Computed values

r2SCAN+rVV10 with HSE06 band edges run on Im-3m Cr (110)/I-42d ZnGeAs2 (101) interface (remark: this method failed a lab check: a barrier's change between two metals on one substrate) finished: n-type SBH = 0.465 eV, p-type SBH = 0.556 eV
r2SCAN+rVV10 with HSE06 band edges run on Pnma K2SO4 (001)/I4/mmm K2HgO2 (101) heterostructure finished: band offset VBM(film) − VBM(substrate) = -2.12 eV, band offset CBM(film) − CBM(substrate) = 2.17 eV